DFT results

| Compound | Symmetry | System | Theory | Remark | Result |
|---|---|---|---|---|---|
| hexagonal La₂O₃ | P3̄m1 | lanthanum-site titanium (Ti_La) | G0W0@r2SCAN + r2SCAN relaxation energies | less sure for a partly filled d or f shell; r2SCAN misplaces the host's 4f levels; the host's gap may be too narrow; not converged with the cell's size; not checked against measurements | transition level ε(0/+1) measured from the VBM 4.55 eV |
| Zr-Ni-Al compound ZrNiAl | P6̄2m | r2SCAN lattice parameters and atomic positions | r2SCAN | - | v_F (Fermi-surface average) 4.00 ×10⁵ m/s |
| Cu2O(100) with 5.6 bridging OH per nm² (a model of copper's native oxide) | - | bis(ethylcyclopentadienyl)ruthenium adsorbed on a full inhibitor layer of ethanol (bound by EtOH + OH* → C2H5O* + H2O; 5.6 per nm²), 1.43 nm² cell, gas at 10 Pa | transition-state theory on rev-vdW-DF2//r2SCAN+rVV10 | not checked against measurements; with estimated vibrations | common logarithm of the fraction of sites occupied by the intact molecule at equilibrium at 250 °C, disregarding reactions -10.5 |
| single layer of SnS-type SnS | - | at -1% biaxial strain, in a form with the cell's two metals shifted opposite ways, on the polar form's lattice | r2SCAN | not checked against measurements | relative energy E_rel with the polar configuration as reference 91.15 meV per 4-atom cell |
| Y2Pt | Pnma | r2SCAN structure, axes b < a < c | HSE06 + Boltzmann transport with a constant relaxation time | the same calculation in r2SCAN missed its lab check on Hall coefficients for a constant mean free path; so anisotropic that a polycrystal's value can lie far from the mean | low-field ordinary Hall constant at 295 K for a field applied along the a direction (positive if hole-like) -2.30 ×10⁻¹⁰ m³/C; ordinary Hall effect (OHE) coefficient in a weak b-axis magnetic field at 295 K (negative for electrons) -9.02 ×10⁻¹⁰ m³/C; initial slope dρ_H/dB of the ordinary Hall resistivity at 295 K for B ∥ c (negative if electron-like) 1.84 ×10⁻¹⁰ m³/C; direction-averaged ordinary low-field Hall coefficient R_H at 295 K (negative for electrons) -3.16 ×10⁻¹⁰ m³/C |
| aqueous [MoO2(C6H6O7)(OH)]⁻ | - | distorted octahedral, singlet, ligand bound by 1 alcohol O and 2 carboxyl O, protonated at carboxyl O ×2; ligand, in any protonation state: citrate | B3LYP-D4/C-PCM with no outer waters | - | bond length from Mo to the ligand's alcohol O 1.943 Å; shortest Mo–ligand bond distance among the carboxyl O donors 2.219 Å; length of the longest molybdenum–carboxyl oxygen bond 2.531 Å; shortest bond length from Mo to oxo 1.709 Å; longest bond length from Mo to oxo 1.715 Å; d(Mo–OH) 1.921 Å |
| electron-attachment-induced fragmentation of vapor-phase CFBr₃ into CBr₃⁻ and neutral F | - | - | B2GP-PLYP-D3(BJ)//ωB97X-D3(BJ) | not checked against measurements | thermochemical threshold E_th(0 K) 2.06 eV |
| amorphous In-Zn oxide (In:Zn = 1:3) | - | O atom (bonded to 1 In and 3 Zn; 2.76 Å from the defect) at an O vacancy holding two H (charge +2; as one H on metal and a hydroxyl; the missing O was bonded to 2 In and 2 Zn; nearest metals Zn at 1.8 Å, Zn at 2.3 Å, In at 2.5 Å, In at 2.6 Å and Zn at 2.8 Å) | LAK on r2SCAN geometries | such values missed their lab check; a learned potential made the glass; the sign means little, as η is near 1 | ¹⁷O quadrupole coupling constant (C_Q) 0.99 MHz |
| the reactant complex of the gas-phase reaction Si(OCH3)3(CH2CH2CH3) + B(OH)(OSiH3)2 → Si(OCH3)2(CH2CH2CH3)(OB(OSiH3)2) + CH3OH | - | singlet; second reactant: a molecular model of boron's hydroxyl; surface modeled: silica | r2SCAN-D4//ωB97X-D3(BJ) | not checked against measurements | enthalpy change from the free reactants at 298 K -35.7 kJ mol⁻¹ |
| Sn–La pair (neutral atoms, isolated) | - | most stable electronic state found | scalar-relativistic r2SCAN | - | ε_HOMO(R = 0.8 Å) -3.44 eV; ε_HOMO(R = 0.9 Å) -3.03 eV; ε_HOMO(R = 1 Å) -3.15 eV; ε_HOMO(R = 1.1 Å) -2.42 eV; ε_HOMO(R = 1.2 Å) -3.07 eV; ε_HOMO(R = 1.3 Å) -3.30 eV |
| aqueous reaction Si(NH₂)₃-NH₂ + NH₂O⁻ (Si–N scission, SiN_x cluster model) | - | plus 3 explicit H2O, etchant conc. 1 M, proceeding associatively | LC-ωPBE-D3(BJ)/SMD//B3LYP-D4 | this method missed its lab check | G(reactant complex) − G(separated reactants) at 25 °C 22.1 kJ mol⁻¹; free energy of the Si–O bond-forming transition state TS1 relative to the isolated reactants at 25 °C 58.3 kJ mol⁻¹; ΔG of the first intermediate (adduct) vs. separated reactants at 25 °C 44.0 kJ mol⁻¹; G_rel of the 2nd TS (H transfer, 25 °C, reference: reactants at infinite separation) 39.8 kJ mol⁻¹; relative free energy at 25 °C of the adduct formed as the second intermediate, with the sum of the isolated reactants set to zero 19.8 kJ mol⁻¹; ΔG(TS3, Si–N cleavage) vs. separated reactants at 25 °C 36.7 kJ mol⁻¹ |
| the gas-phase dissociative ionization e⁻ + InH2(SiMe3) → InH(SiMe3)⁺ + H + 2 e⁻ | - | - | ωB97M-V//ωB97X-D3(BJ) | not checked against measurements | thermochemical threshold E_th(0 K) 8.65 eV |
| bond scission of adsorbed CH₂C(C)O that gives CHC(C)O* and H* on molybdenum (321) | - | - | r2SCAN+rVV10//rev-vdW-DF2 | not checked against measurements | ΔE of reaction with adsorbates at infinite separation -0.56 eV |
| non-crystalline InGaZnO₄ carrying 6.9 OH per nm² of surface | - | surface Zn atom (bonded to 4 O; 2.6 Å below the adsorbate-free surface's top heavy atom; one of 2 alike) beside reacted SiMe3Cl (split into C3H9Si (on O) and Cl (on In)), adsorbed at an areal density of 0.86/nm² | HSE06 ΔSCF on r2SCAN+rVV10 geometries | its lab check passed, but had no case like this; one small patch, and a learned potential made the glass; the surface is metastable, as it has a lower form; its calibration, in a metal, may not carry over; other products may be lower | Zn 2p3/2 core ionization energy (relative to the vacuum level of the surface with no adsorbate, calibrated using one experimental peak) 1026.25 eV |
| HF-mediated Ti–O bond scission in the TiO₂ model cluster Ti(OH)₂F-OTi(OH)₃ in water | - | 3 additional explicit waters, etchant concentration 1 mol/L, via initial coordination of the entering group to the metal | ωB97M-V/SMD//B3LYP-D4 | this method missed its lab check; the change with temperature is unreliable; the metal has fewer neighbors than in many solids, so may react far more easily than its film; the metal may hold too few waters; ωB97M-V's barriers on metals are below measured ones; forms with a further bridge, which can be much lower, were left out | ΔG‡ at 80 °C (maximum rise in G from the reactants or any prior minimum) 46.6 kJ mol⁻¹; log10 of the reaction rate per bond in 1/s from the Eyring equation at 80 °C with 1 M etchant 6.0 |
| subsurface interstitial O under the Al-terminated Al3Ta(110) surface | - | the most weakly bound atom of an adsorbed layer of 4.3 O atoms/nm² (3 per cell), with the others left on the surface, most stable site 2.15 to 5 Å deep | r2SCAN+rVV10 on rescaled rev-vdW-DF2 geometries | the same calculation in rev-vdW-DF2 missed its lab check on pure metals | energy relative to the O adatom 2.84 eV |
| bixbyite In2O3 | Ia-3 | Sn on In's site next to a vacancy of In, charge -2, on the In site with 6 O at 2.18 Å and the In site with 6 O at 2.13 to 2.23 Å, atom: O with 1 Sn at 2.01 Å and 2 In at 2.08 to 2.19 Å, 2.0 Å from the defect | r2SCAN | - | QTAIM atomic charge of O in the ground state -1.27 e; Δq_Bader(O) relative to the pristine bulk 0.02 e |
| polar Pca2₁ phase of Hf₀.₅Zr₀.₅O₂ with 3.12 cat.% Ca and compensating vacancies on 1.56% of O sites | - | (001) thin film under -1% biaxial strain, one quasirandom Zr₁₆Hf₁₅CaO₆₃ supercell | r2SCAN+rVV10 | - | effective CN of Ca 5.9; average bond length l_av of Ca 2.287 Å; effective CN of Hf 6.7; average bond length l_av of Hf 2.121 Å; effective CN of Zr 6.7; average bond length l_av of Zr 2.135 Å |
| O-site F in amorphous In-Ga mixed oxide ([In]:[Ga] = 1:2) | - | O site originally coordinated by three Ga at 1.87, 1.88 and 2.04 Å, Fermi level at the CBM, relative to ½F₂ and ½O₂ | HSE06 (relaxed in HSE06) | a learned potential made the glass; not checked against measurements; one site in one model | defect formation energy E^f[X^q] for q = +1 -0.14 eV; defect formation energy E^f[X^q] for q = -1 1.09 eV |
| non-crystalline TiO₂ with 4.1 surface OH groups per square nanometer | - | reaction C5H7O2* + H* → Hacac at a full inhibitor layer of acetylacetone (enol) (bound by Hacac + OH* → C5H7O2* + H2O; 2.0 per nm²), surface cell area 1.46 nm² | transition-state theory on rev-vdW-DF2//r2SCAN+rVV10 | r2SCAN+rVV10 missed its lab check on layers' densities and losses; a higher saddle may lie on the way; one patch of a glass that a learned potential made | Arrhenius parameter E_a for the forward rate constant at 250 °C 0.29 eV; log10(k_f/s⁻¹) at 250 °C 10.2; log k_b (base 10, backward reaction, s⁻¹) at 250 °C 12.4 |
| bare TiN(100) | - | N atom (bonded to 2 H and N, and to Ti of the surface; one of 2 alike) of intact adsorbed N2H4, coverage 0.86 per nm² | r2SCAN ΔSCF on r2SCAN+rVV10 geometries | not checked against measurements | vacuum-referenced N 1s binding-energy shift (work function of the adsorbate-free surface added) vs. gas-phase N₂H₄ (N bonded to 2 H and N) -1.64 eV; initial-state (IS) contribution to the N 1s core-electron binding energy (CEBE) shift from N coordinated by 2 H and one N in gaseous N₂H₄, corrected by adding the adsorbate-free substrate's work function 1.91 eV; N 1s binding-energy shift due to final-state screening (relative to N with bonds to 2 H and N in N₂H₄ vapour, after adding the adsorbate-free surface's work function) -3.55 eV |
| clean (100) surface of MgO | - | surface Mg atom (bonded to 5 O, and to Cl of the adsorbate; 0.1 Å above the adsorbate-free surface's top heavy atom; one of 3 alike) beside intact adsorbed Si2Cl6, adsorbed at an areal density of 0.71/nm² | PBEsol ΔSCF on r2SCAN+rVV10 geometries | its lab check passed, but had no case like this; a bond of the surface opens | Mg 2p3/2 chemical shift referenced to the substrate's own Mg 2p3/2 line 0.73 eV |
| non-crystalline Al₂O₃ carrying 7.2 OH per nm² of surface | - | reacted XeF2 (split into Xe (with no bond to the surface) and 2 × F (on Al)), adsorbed at an areal density of 0.90/nm² | r2SCAN on r2SCAN+rVV10 geometries | one small patch, and a learned potential made the glass; the surface is metastable, as it has a lower form; other products may be lower | adsorbate-induced vacuum level shift relative to the adsorbate-free surface 0.13 eV |
| 4H-SiC | - | iridium at an interstitial site (Irᵢ), spin magnetic moments of 0 and 1 μB in charge states +1 and 0, respectively | r2SCAN | this method missed its lab check | transition level ε(0/+1) measured from the VBM 1.36 eV; transition level ε(0/+1) measured down from the CBM 1.24 eV |
| gas-phase dissociation Mo(CO)(CNMe)⁻ → Mo(CO) + CNMe⁻ (as loosely held pieces) | - | CNMe: methyl isocyanide | ωB97M-V//ωB97X-D3(BJ) | not checked against measurements; unsure, as CCSD(T) disagrees | ΔE of dissociation at 0 K 2.70 eV |
| gaseous methylaluminium (AlMe) | - | Al atom (bonded to C), one molecule in free space | PBEsol ΔSCF on r2SCAN+rVV10 geometries | its lab check passed, but lacked some of these elements; its calibration, in a metal, may not carry over | vacuum-referenced Al 2p3/2 core-level binding energy calibrated against one experimental peak 80.91 eV |
| amorphous Si₃N₄, surface groups: 4.3 NH₂/nm² + 4.3 NH/nm² | - | reaction N-[C4H8O]* + Hf(NEtMe)4 → N-Hf(NEtMe)3* + [C4H8O]NEtMe* (Hf(NEtMe)4 = tetrakis(ethylmethylamido)hafnium) at a full inhibitor layer of butanal (bound by butanal → C4H8O*; 0.9 per nm²), 10 Pa gas pressure, 1.16 nm² cell | transition-state theory on rev-vdW-DF2//r2SCAN+rVV10 | not checked against measurements; an unconfirmed saddle; crowded by its periodic images; its edge-sharing tetrahedra may be unusually reactive; one patch of a glass that a learned potential made; the product can fall back, so it assumes a further step that takes 1 s; the slab has a lower form; with estimated vibrations | log10 of the net rate per site in s⁻¹ at 150 °C, ignoring competing reactions -23.4; log10 of the net rate per site in s⁻¹ at 250 °C, ignoring competing reactions -20.1; log10 of the net rate per site in s⁻¹ at 350 °C, ignoring competing reactions -19.1 |
| cubic BAs | F-43m | interstitial N | HSE06 | a lower state may be missing; this method missed its lab check on levels | zero-phonon line energy E_ZPL for capture of a hole by the defect with charge -1 0.97 eV; structural relaxation energy after a defect of charge -1 captures a hole 0.16 eV; mean phonon energy E_ph for capture of a hole by the -1 charge state 61 meV; HR factor S, lower limit (h⁺ capture, charge state -1) 2.6; classical NMP hole-capture barrier (initial charge state -1) 1.06 eV; peak photon energy emitted if hole capture by the -1 charge state is radiative 0.82 eV |
| amorphous 2:2:1 indium-gallium-zinc oxide | - | Ga atom (bonded to 4 O at 1.79 to 1.87 Å), quenched structure 1, no defects | LAK on r2SCAN geometries | such values missed their lab check; a learned potential made the glass | ⁷¹Ga quadrupole coupling C_Q (eQV_zz/h) 14.8 MHz |
| amorphous 1:2:1 indium-gallium-zinc oxide | - | In atom (neighbours O at 2.08, 2.12, 2.12, 2.18 and 2.23 Å; nearest metal Ga at 2.92 Å; 4.0 Å from the defect) at an O vacancy (charge +1; the missing O was bonded to 1 In, 1 Ga and 1 Zn; nearest metals In at 1.9 Å, Zn at 2.0 Å, Ga at 2.6 Å, Ga at 3.7 Å and Ga at 3.9 Å) | r2SCAN | a learned potential made the glass; this form is never the stable one in HSE06 | s-orbital spin population in the atom's PAW sphere 0.001 electrons; n_p↑ − n_p↓ within the atomic PAW sphere 0.000 electrons; d component of the site-projected spin magnetisation (PAW sphere) 0.000 electrons |
| Ti substituting for Al at the (101)[010] symmetric tilt grain boundary in θ-CuAl₂ | - | solute concentration per unit boundary area: 1.08 nm⁻² | LAK + Landauer transport | the same calculation in r2SCAN missed its lab check on pure metals' clean boundaries; a lower structure of the clean boundary exists; may not be converged | Δγ_GB (specific resistance change from the clean GB) 0.147 fΩ m²; area-specific resistance 0.823 fΩ m²; mean probability of electron backscattering at the interface 44.1 %; area-normalised Landauer conductance, G/A 0.5354 ×10¹⁵ S/m² |
| layered hexagonal phase of GaN with an yttrium cation fraction of 25%, constrained to stay flat | - | σ = 0, single SQS configuration, Ga₃₆Y₁₂N₄₈ | PBEsol | not checked against measurements | a-axis lattice parameter 3.484 Å; cell parameter c 4.743 Å |